Crystal & Symmetry & Case & Functional & Result \\
\hline
monoclinic ordered PbSe$_{0.75}$Te$_{0.25}$ & #12 & +0.75% biaxial strain in the (100) plane & PET-MAD-S 1.6 (machine-learned potential) & energy relative to the unstrained structure 0.581 meV per atom; mean in-plane stress σ$_∥$ (positive = tensile) 0.385 GPa \\
rhombohedral HfZr$_2$Ti$_2$N$_5$ & #166 & +1% uniaxial strain along [0001] & PET-OMAD-S (machine-learned potential) & energy relative to the unstrained structure 0.845 meV per atom; uniaxial stress (tension positive) 2.618 GPa \\
orthorhombic ScTaO$_4$ & #65 & -3.6% biaxial strain in the (001) plane & GGA-PBE & energy relative to the unstrained structure 35.62 meV per atom; mean in-plane stress σ$_∥$ (positive = tensile) -13.19 GPa \\
orthorhombic Ti$_2$N$_2$O & #36 & +1% uniaxial strain along [100] & DFT-LDA & energy relative to the unstrained structure 0.540 meV per atom; uniaxial stress (tension positive) 1.100 GPa \\
trigonal Ge$_2$SbAsTe$_5$ & #156 & -0.8% uniaxial strain along [1-100] & rev-vdW-DF2 & energy relative to the unstrained structure 0.304 meV per atom; uniaxial stress (tension positive) -0.608 GPa \\
monoclinic Ge$_2$SiN$_4$ & #9 & -4.5% biaxial strain in the (010) plane & SevenNet-0 (machine-learned potential) & energy relative to the unstrained structure 59.83 meV per atom; mean in-plane stress σ$_∥$ (positive = tensile) -20.50 GPa \\
tetragonal ordered Ge$_{0.9}$Si$_{0.1}$ & #119 & +2.25% shear strain between [001] and [110] & Tersoff (force field) & energy relative to the unstrained structure 2.378 meV per atom; σ$_{shear}$ 1.511 GPa \\
monoclinic TaNb$_2$P$_3$ & #8 & +1.5% shear strain between [001] and [010] & PET-OMat-S (machine-learned potential) & energy relative to the unstrained structure 2.106 meV per atom; σ$_{shear}$ 2.717 GPa \\
ZrTi3O8 & P-4m2 & -3.6% biaxial strain in the (110) plane & PET-OMAD-S (machine-learned potential) & energy relative to the unstrained structure 19.83 meV per atom; mean in-plane stress σ$_∥$ (positive = tensile) -7.488 GPa \\
tetragonal Mn$_3$Se$_2$ & #99 & +2.25% shear strain between [100] and [001] & MACE-MPA-0 (machine-learned potential) & energy relative to the unstrained structure 0.577 meV per atom; σ$_{shear}$ 0.468 GPa \\
Zn4S3Se & P3m1 & +2% uniaxial strain along [11-20], other dimensions held & Stillinger-Weber (force field) & energy relative to the unstrained structure 3.076 meV per atom; uniaxial stress (tension positive) 2.421 GPa \\
monoclinic Zr$_6$AlSb & #12 & -1% biaxial strain in the (001) plane & SevenNet-l3i5 (machine-learned potential) & energy relative to the unstrained structure 1.098 meV per atom; mean in-plane stress σ$_∥$ (positive = tensile) -0.791 GPa \\